Simulation summary

compound, space group, case, functional, remark, mean density of states in a window of roughly ±0.2 eV centred on EF [states/eV per atom]
LaMgNi2P2, P-3m1, "(11-20) surface, 4.0 Å film", DFT (PBEsol), -, 0.595
Y2ZnIn, Fm-3m, "(110) surface, 7.7 Å film", TM, doubtful, 0.857
C2N2NbZr3, R-3m, "(11-20) surface, 4.8 Å film", HSE12, -, 0.217
Ge3U, Pm-3m, "(111) surface, 9.6 Å film", PBEsol+SOC, -, 1.685
Ca2Zn3In, Cm, "(010) surface, 9.1 Å film", DFT (PBEsol), -, 0.660
La2PtPd2, Immm, "(010) surface, 13.3 Å film", DFT (PBEsol), -, 0.757
Sr4GaBi, C2/c, "(110) surface, 15.1 Å film", vdW-DF2, doubtful: a label or description may not fit the structure that was computed, 0.463
AlAu2BaGa, I-4m2, "(100) surface, 6.7 Å film", WC, -, 0.499
AgCu3, P4/nmm, "(001) surface, 13.7 Å film", r2SCAN meta-GGA, -, 0.271
AlBa2Pd6Sb, R-3m, -, r2SCAN+SOC, -, 0.347
W2ReS3Se3, Cm, -, rVV10, -, 0.552
TaTi, P4/nmm, "(100) surface, 11.4 Å film", SG4, -, 1.548
TiNiGe2, P4/nmm, -, r2SCAN+rVV10, -, 0.724
MgCu2In, Fm-3m, "(110) surface, 11.1 Å film", DFT (PBEsol), -, 0.296
TiPt2Cu, P4/mmm, "(110) surface, 9.1 Å film", r2SCAN+SOC, -, 0.350
La4STe3, R-3m, "(11-20) surface, 10.9 Å film", r2SCAN meta-GGA, -, 0.768